Computed values

crystal, system, functional, remark, result
gas-phase reaction W(CO)5(PMe3) → W(CO)5 + PMe3, -, a collision-limit estimate on r2SCAN-D4//PBE0-D3(BJ), not checked against measurements, "log10 k∞ (s⁻¹), upper bound, 200 °C -5.9; log10 k∞ (s⁻¹), upper bound, 300 °C -1.6; log10 k∞ (s⁻¹), upper bound, 400 °C 1.3"
"thermal PtSi ALD on PtSi(011) (Si termination, b < a < c) with PtCl2(CO)2 precursor followed by SiH3N(CH3)2 co-reactant", "doses: 10 Pa for 2 s then 100 Pa for 10 s, with 5 s purges", a mean-field microkinetic model on optB88-vdW//rev-vdW-DF2 (worse than guessing on published processes), "this model missed its lab check; growth from the precursor alone may be false; the model has no sink for the precursor's carbon, so any that stays limits growth; some by-products' volatility is assumed; saturation is unsure, as dense layers rebuild the surface; a dose's limit may be the assumed depth at some temperatures", "ALD window lower temperature limit, 50–400 °C scan 325 °C"
(-111) face of bare monoclinic HfO2, "ordered monolayer of the thiol C6H6S (R-SH → RS* + H*, R = phenyl, H* on a surface anion), surface density 4.58 molecules per nm², 2 in each cell", optB88-vdW on rev-vdW-DF2 geometries, "this kind of calculation missed its lab check; such changes were mostly too negative; protons moved, so the layer isn't quite the equation's product", "ΔΦ (vacuum level shift, no band bending) -1.14 eV"
I⁻ production by DEA to gas-phase SnBrI2 with SnBrI as the neutral fragment, -, ωB97M-V//ωB97X-D3(BJ), not checked against measurements, thermochemical threshold Eth(0 K) -2.04 eV
Ag adatom on a free-standing 1H-MoSe2 monolayer with a V_Se2 column vacancy (top and bottom Se of the same column missing), -, HSE06+rVV10 on r2SCAN+rVV10 geometries, not checked against measurements, through-plane migration barrier across the sheet from the landing site 2.25 eV
B_Mo defect 5.2 Å below the Mo(111) surface, -, rev-vdW-DF2, this method missed its lab check on pure metals, "substitution energy of B for Mo (B referenced to gas-phase BH3 minus 3/2 H2, Mo to solid Mo) 1.10 eV"
a-SiO2 (4.1 OH/nm²), "reaction O-H* + MoF6 → O-MoF5* + HF at a full inhibitor layer of ethanol (bound by EtOH + OH* → C2H5O* + H2O; 3.4 per nm²), 1.45 nm² slab cell, gas phase at 10 Pa", transition-state theory on r2SCAN+rVV10, not checked against measurements; one patch of a glass that a learned potential made; the slab has a lower form; with estimated vibrations, log10(ν / s⁻¹) of the reaction out of the adsorbed state at 400 °C 11.3; decadic logarithm of the rate coefficient in s⁻¹ for reaction out of the adsorbed state at 400 °C 0.8
IrCp(CO)2 adsorbed on Ir(111), -, r2SCAN+rVV10//rev-vdW-DF2, the same calculation in rev-vdW-DF2 missed its lab check on binding energies, "G_ads (harmonic), 10 Pa, 200 °C -2.61 eV; G_ads (harmonic), 10 Pa, 300 °C -2.30 eV; G_ads (harmonic), 10 Pa, 400 °C -1.99 eV"
germanium-I, "complex of substitutional In and H in an interstitial position (In_Ge–H_i), experimental lattice parameters, charge state 0, Cs symmetry", RPBE, the cell may be too small, "H–Ge bond length at the defect (64-site supercell, single k-point) 1.595 Å"
CH3CH2CH2CH* → CH3CH2CH2C* + H* on the Al-terminated θ-CuAl2(001) surface, -, harmonic transition-state theory on r2SCAN+rVV10//rev-vdW-DF2, the same calculation in rev-vdW-DF2 missed its lab check on barriers; the surface itself rearranges, "log₁₀ of the forward rate constant kf (s⁻¹) at 200 °C -1.9; log₁₀ of the forward rate constant kf (s⁻¹) at 300 °C 0.8; log₁₀ of the forward rate constant kf (s⁻¹) at 400 °C 2.7; log10 of the reverse rate constant in s⁻¹ at 300 °C, per site at unit coverages 4.6"
non-crystalline Si3N4 with areal densities of 4.3 F and 4.3 NH per square nanometre, "reaction HfCp(NMe2)3 → Hf(C5H5)(NMe2)2* + NMe2* (opening one of the surface's Si-N bonds; HfCp(NMe2)3 = (cyclopentadienyl)tris(dimethylamido)hafnium), 1.16 nm² slab cell, gas phase at 10 Pa", transition-state theory on HSE06-D3(BJ)//r2SCAN+rVV10, r2SCAN+rVV10 missed its lab check on sticking probabilities; a higher saddle may lie on the way; crowded by its periodic images; its edge-sharing tetrahedra may be unusually reactive; one patch of a glass that a learned potential made; the adsorbed molecule has a nearly broken bond; the saddle covers only part of the step; the slab has a lower form; with estimated vibrations, decadic logarithm of the rate coefficient in s⁻¹ for reaction out of the adsorbed state at 250 °C 9.5
AlMe3 on F-terminated Si(100)-(2×1) with one F per dimer atom, "non-dissociative adsorption, θ = 0.85 nm⁻²", r2SCAN+rVV10, "not checked against measurements; counts from the monomer, though the vapour can be largely dimers; at best metastable, as a reacted form is lower in r2SCAN+rVV10", Ead (negative values indicate attraction to the surface) -0.63 eV
hydroxylated α-Al2O3(0001) surface with 15.3 bridging OH groups per nm², "surface Al atom (bonded to 5 O; 1.4 Å below the adsorbate-free surface's top heavy atom) beside the adsorbed product of the step O-H* + WF6 → O-WF5* + HF, adsorption density 0.73 nm⁻²", HSE06 ΔSCF on r2SCAN+rVV10 geometries, "its lab check passed, but had no case like this; its calibration, in a metal, may not carry over; the product may have lower forms", "Al 2p3/2 binding energy (referenced to the vacuum level of the adsorbate-free surface, calibrated to one measured line) 77.83 eV"
gas-phase dissociative ionization e⁻ + MoCpF2 → MoF2 + Cp⁺ + 2 e⁻, -, PBE0-D3(BJ)//ωB97X-D3(BJ), not checked against measurements; a ground state's spin is unsure, thermochemical threshold Eth(0 K) 11.78 eV
parallel-plate capacitor of wurtzite-type Al0.67Sc0.33N(0001) with both Al(111) plates grounded, "8 cation planes thick, ordered alloy with zigzag chains of the rarer cation, fcc Al strained to fit the film, abrupt single-domain model, with 1/3 N removed and 1/3 O added for each outermost cation at its top interface, polarized toward the top interface, at the interface that the polarization points toward", r2SCAN+rVV10, not checked against measurements; an electrode reconstructed, interfacial density of contacts between film Al and electrode Al atoms 7.2 per nm²; shortest contact length between film Al and electrode Al atoms 2.61 Å; average aluminum–aluminum contact distance between the film and the electrode 2.75 Å; areal density of contacts between scandium in the film and aluminum in the electrode 10.9 per nm²; length of the shortest contact between scandium in the film and aluminum in the electrode 3.04 Å; average Sc(film)–Al(electrode) contact distance 3.06 Å
4H polytype of SiC (P6₃mc) with phosphorus substituted for 2.78% of its silicon atoms (1.3×10²¹ dopants per cm³), "neutral impurity under periodic boundary conditions, cubic-like (k) site surrounded by 4 C, site-symmetry group 3m, cell held at the undoped r2SCAN lattice, without spin-orbit coupling", TASK on r2SCAN geometries, "not checked against measurements; another form is close in energy, and other methods may prefer it", height of the Fermi level above the conduction band bottom in the undoped crystal with the same free-electron density and a uniform neutralising background 0.433 eV